Simulation summary

At the PBE0-D3(BJ)//ωB97X-D3(BJ) level, the gas-phase dissociative ionization e⁻ + MoF(NH2) → MoF⁺ + NH2 + 2 e⁻ (remark: not checked against measurements) shows a thermochemical onset at 0 K of 11.48 eV. According to r²SCAN-D4//ωB97X-D3(BJ), the gas-phase electron-impact dissociative ionization Mo(PF3)2 + e⁻ → PF3⁺ + Mo(PF3) + 2e⁻ (remark: not checked against measurements; a ground state's spin is unsure) has a thermochemical onset at 0 K of 12.66 eV. According to B2GP-PLYP-D3(BJ)//ωB97X-D3(BJ), the gas-phase dissociative electron attachment e⁻ + BH(OMe) → BH⁻ + OCH3 (remark: not checked against measurements) has a thermochemical onset at 0 K of 5.06 eV. At the B2GP-PLYP-D3(BJ)//ωB97X-D3(BJ) level, the gas-phase dissociative ionization e⁻ + SiMe2(NEtMe) → SiMe(NEtMe) + CH3⁺ + 2 e⁻ (remark: not checked against measurements) shows a thermochemical onset at 0 K of 11.80 eV. At the PBE0-D3(BJ)//ωB97X-D3(BJ) level, the gas-phase dissociative electron attachment e⁻ + ZrCl3(StBu) → ZrCl3⁻ + StBu (remark: not checked against measurements; a ground state's spin is unsure) shows a thermochemical onset at 0 K of 2.33 eV. At the B2GP-PLYP-D3(BJ)//ωB97X-D3(BJ) level, the gas-phase dissociative electron attachment e⁻ + ZrCl3(NHtBu) → ZrCl2(NHtBu) + Cl⁻ (remark: not checked against measurements) shows a thermochemical onset at 0 K of 1.57 eV. At the CCSD(T)//ωB97X-D3(BJ) level, dissociative electron ionisation of an isolated BCl2(NCO) molecule into BCl2⁺, neutral NCO and 2 outgoing electrons (remark: not checked against measurements) shows a thermochemical onset at 0 K of 13.02 eV. At the ωB97M-V//ωB97X-D3(BJ) level, ion-pair production in the gas phase (e + WCl2Br3 → WCl2Br2⁺ + Br⁻ + e) (remark: not checked against measurements) shows a thermochemical onset at 0 K of 6.74 eV. At the B2GP-PLYP-D3(BJ)//ωB97X-D3(BJ) level, ion-pair production in the gas phase (e + SbFBr → SbF⁺ + Br⁻ + e) (remark: not checked against measurements) shows a thermochemical onset at 0 K of 8.11 eV. At the B2GP-PLYP-D3(BJ)//ωB97X-D3(BJ) level, the gas-phase dissociative ionization e⁻ + Ni(CO)2(NH3) → Ni(CO)2 + NH3⁺ + 2 e⁻ (remark: not checked against measurements) shows a thermochemical onset at 0 K of 11.27 eV. At the r²SCAN-D4//ωB97X-D3(BJ) level, the gas-phase dissociative electron attachment e⁻ + CH2=CF → CF⁻ + CH2 (parent molecule: 1-fluorovinyl radical) (remark: not checked against measurements) shows a thermochemical onset at 0 K of 4.66 eV. At the B2GP-PLYP-D3(BJ)//ωB97X-D3(BJ) level, the gas-phase dissociative electron attachment e⁻ + TaCl3(OH) → TaCl3⁻ + OH (remark: not checked against measurements; a ground state's spin is unsure) shows a thermochemical onset at 0 K of 3.68 eV. At the B2GP-PLYP-D3(BJ)//ωB97X-D3(BJ) level, the gas-phase electron-impact dissociative ionization SnH(NH2) + e⁻ → H⁺ + Sn(NH2) + 2e⁻ (remark: not checked against measurements) shows a thermochemical onset at 0 K of 16.19 eV. At the B2GP-PLYP-D3(BJ)//ωB97X-D3(BJ) level, the gas-phase electron–RhHCl collision process yielding the RhCl⁺ fragment ion, a neutral H atom and 2 free electrons (remark: not checked against measurements) shows a thermochemical onset at 0 K of 11.50 eV. According to PBE0-D3(BJ)//ωB97X-D3(BJ), ion-pair production in the gas phase (e + ReO(OH) → Re(OH)⁺ + O⁻ + e) (remark: not checked against measurements) has a thermochemical onset at 0 K of 12.86 eV. According to CCSD(T)//ωB97X-D3(BJ), the gas-phase electron-impact dissociative ionization ZnCl2(CO) + e⁻ → Cl⁺ + ZnCl(CO) + 2e⁻ (remark: not checked against measurements; a ligand is only loosely held, with no true bond) has a thermochemical onset at 0 K of 17.47 eV. According to PBE0-D3(BJ)//ωB97X-D3(BJ), the gas-phase dissociative electron attachment e⁻ + SnCl2(OiPr) → SnCl(OiPr)⁻ + Cl (remark: not checked against measurements) has a thermochemical onset at 0 K of 0.76 eV. According to CCSD(T)//ωB97X-D3(BJ), the gas-phase dissociative ionization e⁻ + AlH3(thf) → AlH3 + THF⁺ + 2 e⁻ (thf: tetrahydrofuran) (remark: not checked against measurements) has a thermochemical onset at 0 K of 10.49 eV. At the CCSD(T)//ωB97X-D3(BJ) level, the reaction TiCl4(g) + e⁻ → TiCl3(g) + Cl⁻(g) (remark: not checked against measurements; some of this molecule's thresholds have a large triples correction) shows a thermochemical onset at 0 K of 0.44 eV. According to ωB97M-V//ωB97X-D3(BJ), the gas-phase ion-pair formation e⁻ + ZrCp(NH2)3 → ZrCp(NH2)2⁺ + NH2⁻ + e⁻ (remark: not checked against measurements) has a thermochemical onset at 0 K of 8.95 eV. According to ωB97M-V//ωB97X-D3(BJ), dissociative electron attachment to gas-phase Ca(O2CH)2 forming O2CH⁻ and Ca(O2CH) (remark: not checked against measurements) has a thermochemical onset at 0 K of 2.39 eV. At the B2GP-PLYP-D3(BJ)//ωB97X-D3(BJ) level, the gas-phase dissociative ionization e⁻ + B(OEt)2 → B(OEt)⁺ + OEt + 2 e⁻ (remark: not checked against measurements; a structure keeps a stray imaginary mode) shows a thermochemical onset at 0 K of 12.25 eV. At the r²SCAN-D4//ωB97X-D3(BJ) level, the gas-phase dissociative ionization e⁻ + InMe3(PMe3) → InMe3 + PMe3⁺ + 2 e⁻ (remark: not checked against measurements) shows a thermochemical onset at 0 K of 8.27 eV. At the B2GP-PLYP-D3(BJ)//ωB97X-D3(BJ) level, the gas-phase ion-pair formation e⁻ + Sn(OH)(acac) → Sn(OH)⁺ + acac⁻ + e⁻ (acac: acetylacetonato) (remark: not checked against measurements) shows a thermochemical onset at 0 K of 7.91 eV. According to ωB97M-V//ωB97X-D3(BJ), ion-pair production in the gas phase (e + TaOF3 → TaOF2⁺ + F⁻ + e) (remark: not checked against measurements) has a thermochemical onset at 0 K of 12.20 eV. At the B2GP-PLYP-D3(BJ)//ωB97X-D3(BJ) level, the gas-phase dissociative electron attachment e⁻ + MoCl3(NMe2) → MoCl3⁻ + NMe2 (remark: not checked against measurements) shows a thermochemical onset at 0 K of 0.68 eV. According to PBE0-D3(BJ)//ωB97X-D3(BJ), ion-pair production in the gas phase (e + AlH(OH) → Al(OH)⁺ + H⁻ + e) (remark: not checked against measurements) has a thermochemical onset at 0 K of 9.82 eV. According to r²SCAN-D4//ωB97X-D3(BJ), the process e⁻ + BH2(SiH3) → BH2⁻ + SiH3 (DEA, gas phase) (remark: not checked against measurements; a ground state's spin is unsure) has a thermochemical onset at 0 K of 2.91 eV. At the r²SCAN-D4//ωB97X-D3(BJ) level, the reaction ZrF3(g) + e⁻ → ZrF2(g) + F⁻(g) (remark: not checked against measurements; a ground state's spin is unsure) shows a thermochemical onset at 0 K of 3.62 eV. According to B2GP-PLYP-D3(BJ)//ωB97X-D3(BJ), ion-pair production in the gas phase (e + IrOF → IrF⁺ + O⁻ + e) (remark: not checked against measurements; includes a large, rough spin-orbit shift) has a thermochemical onset at 0 K of 14.21 eV. At the B2GP-PLYP-D3(BJ)//ωB97X-D3(BJ) level, the gas-phase dissociative electron attachment e⁻ + Hacnac → acnac⁻ + H (parent molecule: 4-methylamino-3-penten-2-one, acnac: the neutral radical of the 4-methylamino-3-penten-2-onato ligand) (remark: not checked against measurements) shows a thermochemical onset at 0 K of 1.73 eV. According to CCSD(T)//ωB97X-D3(BJ), the gas-phase ion-pair formation e⁻ + CHF=CF → CHFC⁺ + F⁻ + e⁻ (parent molecule: 1,2-difluorovinyl radical) (remark: not checked against measurements) has a thermochemical onset at 0 K of 12.00 eV.